First-principles data

With r2SCAN meta-GGA, we obtain for interstitial Cu in Ge5O(AsO4)6 [R-3] a relaxation volume of one Cu interstitial of 11.7 Å^3 and a net cell magnetic moment change ΔM for one added Cu atom of 0.00 μB.
With r2SCAN+rVV10, we obtain for a copper interstitial (Cuᵢ) in Cd₁₄SnSe₁₆ [Cm] a relaxation volume of one Cu interstitial of 19.5 Å^3 and a net cell magnetic moment change ΔM for one added Cu atom of 0.00 μB.